At the r2SCAN with semicore states level, an O atom (bonded to 1 In and 3 Zn at 1.90 to 2.27 Å) in amorphous InGaZnO4 (cooled at 270 K/ps) (defect-free, quenched sample 3) (remark: such values missed their lab check; a learned potential made the glass) shows a ¹⁷O NMR quadrupolar coupling parameter C_Q of 1.40 MHz.